Within RPBE//rev-vdW-DF2, the reaction CH2CCHC(CH2)O* → CH2C(O)CHCCH* + H* on Mo(110) is found to have a forward activation barrier from the adsorbed reactant of 0.47 eV.
Sc on Si's site in α-quartz SiO2 [P3221] (net spin 1 μB at charge 0 and 0 μB at charge -1) was studied in HISS + one-dimensional multiphonon theory with HSE06 coupling (remark: the carrier changes its orbital on the way; from an extrapolated curve; other routes probably dominate; near or past the s-wave limit, so it only shows fast capture; such values missed their lab check badly, and real capture can be far faster), where its direct non-radiative multiphonon capture cross-section for holes at 300 K, defect initially in charge state -1 equals 6.3e-13 cm².
Within RPBE//rev-vdW-DF2, O2 on the (211) surface of rhodium precovered with 16.9 oxygen atoms per nm² (1.07 nm² cell) (remark: the same calculation in rev-vdW-DF2 missed its lab check on clean surfaces; the surface itself rearranges; the layer rearranges into a higher form than its reference, and a lower one may exist; an adsorbed state may be short-lived; it may split as it lands; the layer has a lower arrangement that the search missed; may include a further rebuilding of the surface; the layer is metastable) is found to have a coverage-induced change in adsorption energy from the clean surface (positive if weaker) of 1.69 eV.
Rb2Au3 [Immm, #71] (r2SCAN structure, axes a < b < c) was studied in PBEsol + Boltzmann transport with a constant relaxation time (remark: the same calculation in r2SCAN missed its lab check on Hall coefficients for a constant mean free path; so anisotropic that a polycrystal's value can lie far from the mean), where its 295 K ordinary Hall coeff. (low field, B along a, − for electrons, + for holes) equals -4.43 ×10⁻¹⁰ m³/C, its ordinary Hall coefficient R0 at 295 K in a weak field parallel to b (negative for electron-like carriers) equals -5.50 ×10⁻¹⁰ m³/C, its ordinary Hall coefficient R0 in the low-field limit (T = 295 K, H ∥ c, negative for electrons) equals 0.830 ×10⁻¹⁰ m³/C and its 295 K ordinary Hall coeff. (low field, avg. over directions, − for electrons, + for holes) equals -3.04 ×10⁻¹⁰ m³/C.